ordered Rb$_{0.75}$Li$_{0.25}$BeAs (space group Cm, no. 8) | r²SCAN+rVV10 | bulk modulus B$_{0}$: 24 GPa
AuVS2 (space group R-3m) | DFT-r2SCAN | bulk modulus B$_{0}$: 76 GPa
LiB (space group P6$_{3}$/mmc, no. 194) | r²SCAN+rVV10 | bulk modulus B$_{0}$: 73 GPa [expt.: bulk modulus = 48 GPa]
Fe3B7O13I (space group R3c) | r²SCAN+U | bulk modulus B$_{0}$: 150 GPa
LiMgAlF$_{6}$ (space group P-31c, no. 163) | DFT-r2SCAN | bulk modulus B$_{0}$: 95 GPa
V$_{2}$ZnC (space group P6$_{3}$/mmc, no. 194) | DFT-r2SCAN | bulk modulus B$_{0}$: 176 GPa
cubic antiperovskite Sr$_{3}$SiO (space group Pm-3m, no. 221), NM calculation | DFT-r2SCAN | bulk modulus B$_{0}$: 53 GPa
V$_{2}$WRu (space group Fm-3m, no. 225) | DFT-r2SCAN | bulk modulus B$_{0}$: 268 GPa
Ta4MoSb2 (space group I4/mmm) | DFT-r2SCAN | bulk modulus B$_{0}$: 187 GPa
IrPSe (space group Pmn2$_{1}$, no. 31) | DFT-r2SCAN | bulk modulus B$_{0}$: 178 GPa
LaZnIn (space group P6$_{3}$mc, no. 186) | DFT-r2SCAN | bulk modulus B$_{0}$: 60 GPa
NaCa2Pd3As3 (space group P-6m2) | DFT-r2SCAN | bulk modulus B$_{0}$: 56 GPa
α-RbAlF$_{4}$ (space group P4/mbm, no. 127) | DFT-PBE | bulk modulus B$_{0}$: 40 GPa
Ba$_{8}$PbGe$_{3}$ (space group Pm, no. 6) | r²SCAN+rVV10 | bulk modulus B$_{0}$: 24 GPa
CsHgSbTe$_{3}$ (space group P2$_{1}$/m, no. 11) | r²SCAN+rVV10 | bulk modulus B$_{0}$: 17 GPa
D023 ZrAl$_{3}$ (space group I4/mmm, no. 139) | DFT-r2SCAN | bulk modulus B$_{0}$: 110 GPa